{"formula": "hydroxylated α-Al2O3(0001), with 15.3 bridging OH per nm²", "case": "band of the bend of OH bonded to two Al (the highest in wavenumber of 4 such; one mode per cell) at the reacting site after the step O-SiMe3* + ZnEt2 → O-ZnEt* + SiMe3Et (earlier: SiMe3(NMe2) binds at O-H and loses NMe2 as HNMe2), 1.4 nm² cell", "xc": "DFT-PBEsol", "remark": "not checked against measurements; another conformer than in r2SCAN+rVV10; the product may have lower forms", "infrared intensity I⊥ (per cell, field perpendicular to the surface plane) [km/mol]": 20}
{"formula": "clean Ru(0001) surface", "case": "band of the symmetric Ru-O stretch of OH bonded to three Ru (one mode per cell) at the reacting site after the step H2O → OH* + H* (H2O dissociates at a bond to H), supercell cross-section 1.0 nm²", "xc": "r2SCAN+rVV10", "remark": "not checked against measurements; the product may have lower forms", "infrared intensity I⊥ (per cell, field perpendicular to the surface plane) [km/mol]": 2.2}
{"formula": "amorphous SiO2 surface with 4.1 OH groups per nm²", "case": "band of the antisymmetric C-H stretch of CH3 bonded to N (the higher in wavenumber of 2 such; one mode per cell) at the reacting site after the step O-H* + (O)2Hf(NEtMe)2* → (O)3Hf(NEtMe)* + HNEtMe (earlier: Hf(NEtMe)4 binds at O-H and loses NEtMe as HNEtMe, then the grafted group loses NEtMe as HNEtMe to another O-H), supercell cross-section 1.5 nm²", "xc": "rev-vdW-DF2", "remark": "not checked against measurements; one small patch, and a learned potential made the glass; the product may have lower forms", "infrared intensity I⊥ (per cell, field perpendicular to the surface plane) [km/mol]": 3.9}
{"formula": "clean W(110) surface", "case": "band of the umbrella of CH3 bonded to C (mixed with the scissor of CH2 bonded to C and Ru; C-C stretch of CH2 bonded to C and Ru; the lower in wavenumber of 2 such; one mode per cell) at the reacting site after the step Ru(dmbd)(CO)3 → Ru(dmbd)(CO)2* + CO* (dmbd = 2,3-dimethylbutadiene), supercell cross-section 1.1 nm²", "xc": "r2SCAN+rVV10", "remark": "not checked against measurements; the product may have lower forms", "infrared intensity I⊥ (per cell, field perpendicular to the surface plane) [km/mol]": 0.1}
{"formula": "clean Mo(110) surface", "case": "band of the wag of H bonded to Mo and Si (2 modes per cell) at the reacting site after the step SiH2Cl2 → SiH2Cl* + Cl*, supercell cross-section 1.1 nm²", "xc": "DFT-PBEsol", "remark": "not checked against measurements; the product may have lower forms", "infrared intensity I⊥ (per cell, field perpendicular to the surface plane) [km/mol]": 0.4}
{"formula": "H–Si(100)(2×1) with one Si–H bond per dimer atom", "case": "band of the bend of SiH bonded to three Si (2 modes per cell) at the reacting site before the step Si-H* + AlMe3 → Si-AlMe2* + CH4, supercell cross-section 1.2 nm²", "xc": "r2SCAN+rVV10", "remark": "not checked against measurements", "infrared intensity I⊥ (per cell, field perpendicular to the surface plane) [km/mol]": 0.2}
{"formula": "amorphous InGaZnO4 surface with 6.9 OH groups per nm²", "case": "band of the Hf-O stretch of O bonded to Ga and Hf (mixed with the Ga-O stretch of O bonded to Ga and Hf; one mode per cell) at the reacting site after the step O-H* + HfCl4 → O-HfCl3* + HCl, supercell cross-section 1.2 nm²", "xc": "rev-vdW-DF2", "remark": "not checked against measurements; one small patch, and a learned potential made the glass; the product may have lower forms", "infrared intensity I⊥ (per cell, field perpendicular to the surface plane) [km/mol]": 74}
{"formula": "Si0.5Ge0.5(100), with OH on each dimer's Si and H on its Ge, on alternate sides of the row", "case": "band of the bend of OH bonded to Si (mixed with the Si-O stretch of OH bonded to Si; 2 modes per cell) at the reacting site after the step O-H* + HfCl4 → O-HfCl3* + HCl, 1.2 nm² cell", "xc": "DFT-PBEsol", "remark": "not checked against measurements; one random arrangement of the alloy; the product may have lower forms", "infrared intensity I⊥ (per cell, field perpendicular to the surface plane) [km/mol]": 74}
{"formula": "β-Si3N4(0001) surface terminated with 6.0 NH2 and 6.0 NH per nm²", "case": "band of the N-H stretch of weakly hydrogen-bonded NH bonded to two Si (one mode per cell) at the reacting site before the step N-H* + N-HfCl3* → (N)2HfCl2* + HCl (earlier: HfCl4 binds at N-H and loses Cl as HCl), supercell cross-section 1.5 nm²", "xc": "DFT-PBEsol", "remark": "not checked against measurements", "infrared intensity I⊥ (per cell, field perpendicular to the surface plane) [km/mol]": 15}
{"formula": "hydroxylated bixbyite-phase Y2O3(111) with 3.1 × 10¹⁴ bridging OH per cm²", "case": "band of the antisymmetric deformation of CH3 bonded to Si (6 modes per cell) at the reacting site after the step O-H* + SiMe3(NMe2) → O-SiMe3* + HNMe2, supercell cross-section 1.9 nm²", "xc": "DFT-PBEsol", "remark": "not checked against measurements; the product may have lower forms", "infrared intensity I⊥ (per cell, field perpendicular to the surface plane) [km/mol]": 8.3}
{"formula": "clean Cu(111) surface", "case": "band of the antisymmetric Cu-O stretch of O bonded to three Cu (2 modes per cell) at the reacting site after the step MoO2Cl2 → MoOCl2* + O*, supercell cross-section 0.9 nm²", "xc": "rev-vdW-DF2", "remark": "not checked against measurements; the product may have lower forms", "infrared intensity I⊥ (per cell, field perpendicular to the surface plane) [km/mol]": 0.0}
{"formula": "hydroxylated m-HfO2(-111) surface (OH coverage: 2.3 nm⁻² terminal, 2.3 nm⁻² bridging)", "case": "band of the symmetric C-H stretch of CH2 bonded to two C (mixed with the symmetric C-H stretch of CH3 bonded to C; one mode per cell) at the reacting site after the step O-H* + Si(nPr)Cl3 → O-Si(nPr)Cl2* + HCl, supercell cross-section 1.3 nm²", "xc": "r2SCAN+rVV10", "remark": "not checked against measurements; the product may have lower forms", "infrared intensity I⊥ (per cell, field perpendicular to the surface plane) [km/mol]": 24}
{"formula": "GaAs(110) passivated with one OH group on every outermost Ga and one H atom on every outermost As", "case": "band of the umbrella of CH3 bonded to Si (3 modes per cell) at the reacting site after the step O-H* + SiMe3(NMe2) → O-SiMe3* + HNMe2, supercell cross-section 1.4 nm²", "xc": "r2SCAN+rVV10", "remark": "not checked against measurements; the product may have lower forms", "infrared intensity I⊥ (per cell, field perpendicular to the surface plane) [km/mol]": 14}
{"formula": "4H-SiC(0001), with one OH on each top Si atom", "case": "band of the Si-O stretch of O bonded to Hf and Si (mixed with the Si-O stretch of OH bonded to Si; one mode per cell) at the reacting site after the step O-H* + HfCl4 → O-HfCl3* + HCl, 1.0 nm² cell", "xc": "rev-vdW-DF2", "remark": "not checked against measurements; an idealized termination; the product may have lower forms", "infrared intensity I⊥ (per cell, field perpendicular to the surface plane) [km/mol]": 190}
{"formula": "bare Ir(111)", "case": "band of the antisymmetric deformation of CH3 bonded to N (the lower in wavenumber of 2 such; one mode per cell) at the reacting site after the step SiMe3* → SiMe2* + Me* (earlier: SiMe3(NMe2) dissociates at its bond to NMe2), 1.0 nm² cell", "xc": "DFT-PBEsol", "remark": "not checked against measurements; the product may have lower forms", "infrared intensity I⊥ (per cell, field perpendicular to the surface plane) [km/mol]": 0.0}
{"formula": "Ge(001)-2×1 surface without adsorbates", "case": "band of the rock of CH3 bonded to Si (mixed with the wag of SiH2 bonded to C and Ge; 2 modes per cell) at the reacting site after the step SiH3CH3(g) → SiH2CH3* + H* (at the two atoms of one dimer (bare Ge and bare Ge)), supercell cross-section 2.6 nm²", "xc": "rev-vdW-DF2", "remark": "not checked against measurements; the product may have lower forms", "infrared intensity I⊥ (per cell, field perpendicular to the surface plane) [km/mol]": 92}